DFT results

rev-vdW-DF2 predicts that the band of the O-H stretch of hydrogen-bonded OH bonded to Si (the higher in wavenumber of 2 such; one mode per cell) at the reacting site before the step O-H* + SiH3(NiPr2) → O-SiH3* + HNiPr2 on a-SiO₂ surface at a coverage of 4.1 OH/nm² (1.5 nm² cell) (remark: such values missed their lab check in r2SCAN+rVV10; one small patch, and a learned potential made the glass) has a harmonic frequency of 3443 cm^-1. r²SCAN+rVV10 gives a gain peak (mostly the Ge-H stretch of GeH bonded to Ge and two Si) in the infrared difference spectrum (after less before, reacting groups only, field normal to the surface, 20 cm-1 line width) of the step H2O(g) → OH* + H* (at the two atoms of one dimer (bare Ge and bare Ge)) on H/Si(001)-(2×1) (fully covered apart from the reacting sites) (2.4 nm² cell) (remark: the product may have lower forms) a harmonic frequency of 2074 cm^-1.